Calculated properties

Calculations on the CuRuYLa(110) surface (#216) (film thickness 12.2 Å) with optB86b-vdW (remark: doubtful: it includes the strain energy of another functional's geometry) yield a surface formation energy of 1.18 J/m^2.
With MS1, we obtain for a neutral B vacancy (V(B)) in SrB₂MnO₆ (#148) (40-atom supercell, referenced to the pure elements) (remark: doubtful: it includes the strain energy of another functional's geometry) a ΔEf of 8.93 eV.
Calculations on a neutral Sr vacancy in Ba2SrAg (R3m) (28-atom cell, from the pure elements) with PBEsol yield a ΔEf of 0.75 eV.
With MACE-MPA-0 (machine-learned potential), we obtain for Sn₁₀Au₄Ni (#166) a V/N of 25.2 Å³/atom.